Computed values

## C11b Cr2Al in I4/mmm, Ta substituting for Cr, 1 in 18
r2SCAN meta-GGA results
N(E) within ~0.4 eV of E_F: 0.724 states/eV per atom

## Cd6S2Se3Te in P31m
GGA-PBEsol results
formation energy from the elements: -0.6 eV per atom

## elemental silicon in P21/m, substitutional boron dopant (site 7 of 9), 1 in 36
r2SCAN meta-GGA results
unit cell dimension a: 6.594 angstrom
unit-cell parameter b: 3.790 angstrom
lattice parameter c: 14.67 angstrom
mean dopant-site bond length (CN = 4): 2.103 angstrom
relative change in volume per atom: -2.550 %

## Ca-Ru-Ga compound CaRuGa2 in Pnma, (100) surface, 11.0 Å film
HISS results
calculated bandgap: 0.0 eV

## UPb2TeO8 in P21/c, neutral antisite tellurium on the lead sublattice, 24-atom cell, from the pure elements
N12 results
remark: doubtful: it includes the strain energy of another functional's geometry
E_f: 2.3 eV

## La2Ni2O5 (lanthanum nickel oxide) in P42/m
HSE06 hybrid DFT results
formation energy from the elements: -2.5 eV per atom

## LaRh6Ge4 in P-6m2, neutral N interstitial, 33-atom cell, from the pure elements
PET-MAD-S 1.6 (machine-learned potential) results
E_f: 2.0 eV

## Pt7Ge (platinum germanide) in Fm-3m
MS1 results
N(E) within ~0.4 eV of E_F: 0.943 states/eV per atom

## ordered Sn0.375Si0.625 in Pm, neutral silicon vacancy (site 2 of 5), 32-atom cell, Sn-rich
rev-vdW-DF2 results
remark: doubtful: it includes the strain energy of another functional's geometry
E_f: 1.5 eV

## CoNiCuSi (cobalt nickel copper silicide) in F-43m, manganese substitutional on cobalt, 1 in 8
GGA-PBEsol results
remark: doubtful
net spin magnetisation per cell: 0.000 μB
largest atomic spin magnetic moment: 0.000 μB

## In3GaAl2P6 (indium gallium aluminum phosphide) in Pm
HSE06 hybrid DFT results
calculated maximum gap around the Fermi energy: 2.204 eV
calculated HOMO-LUMO gap: 2.204 eV

## V4InC2As(11-20) surface in P-6m2, 4.5 Å film
HSE06 hybrid DFT results
E_vac − E_F: 4.5 eV

## Hf-Rh-Ni-Zn compound HfRhNiZn in I-4m2
r2SCAN+rVV10 results
calculated bandgap: 0.0 eV

## Zr-Zn compound ZrZn3 in P63/mmc, (0001) surface, 6.5 Å film
MS-B86bl results
E_vac − E_F: 3.9 eV

## Sc8C4Sb2AsP in Imm2
PET-OMat-S (machine-learned potential) results
transverse acoustic velocity v_T in polycrystalline form: 3.597 km s⁻¹
θ_D from elastic constants: 461.5 K

## Zn-Ga-Al compound ZnGa3Al12 in P4/mmm, neutral gallium vacancy (site 2 of 2), 32-atom cell, from the pure elements
GGA-PBEsol results
remark: doubtful
E_f: 0.5 eV

## Sr-Zn-Sn compound SrZnSn2 in P21/m
HSE06 hybrid DFT results
remark: doubtful: it includes the strain energy of another functional's geometry
formation energy from the elements: -0.4 eV per atom

## Ir-Co-Al compound IrCo5Al6 in Cmmm, (010) surface, 6.1 Å film
HISS results
remark: doubtful: it includes the strain energy of another functional's geometry
surface energy γ: 2.7 J/m^2

## Sr4SnP (strontium tin phosphide) in P4/mmm
HSE06 hybrid DFT results
N(E) within ~0.2 eV of E_F: 0.382 states/eV per atom

## NbW2S3Te3 in Cm, sheet, 3 layers
optB86b-vdW results
calculated bandgap: 0.0 eV

## Ag3AuSn2Ti2Te8 in C2
PET-MAD-S 1.6 (machine-learned potential) results
maximum zone-centre vibrational frequency of the computational cell: 277.4 cm-1
energy relative to the composition-weighted average of Ag2SnTiTe4 and Au2SnTiTe4 in their Fmm2 forms: 0.374 meV atom⁻¹

## Ca-Pt-Al compound Ca2PtAl3 in R-3m
SevenNet-0 (machine-learned potential) results
c44: 22.32 GPa
polycrystalline Poisson's ratio ν (Hill average): 0.375

## Pb4SnSe5 (lead tin selenide) in C2/m
r2SCAN+rVV10 results
mean atomic volume: 29 A^3/atom

## Sr2CoVO6 (strontium cobalt vanadium oxide) in Fm-3m
GGA-PBEsol results
bulk elastic modulus: 194 GPa